DFT results

## Mo(acac)3* → Mo(acac)2* + acac* on CH3-modified Mo(110) (CH3 coverage 4.6 nm⁻²), 1.75 nm² cell, acac: acetylacetonate
r2SCAN+rVV10//rev-vdW-DF2 results
remark: the same calculation in rev-vdW-DF2 missed its lab check on clean surfaces' barriers
barrier height from the adsorbed reactant to the transition state: 1.56 eV

## elementary step *SiH2Br2 → *SiHBr2 + *H over Sc/Si-terminated ScSi(010) (lattice parameters ordered c < a < b)
RPBE//rev-vdW-DF2 results
remark: an adsorbate has partly split; it probably has a faster way to split; further bonds break past the saddle
barrier height from the adsorbed reactant to the transition state: 0.65 eV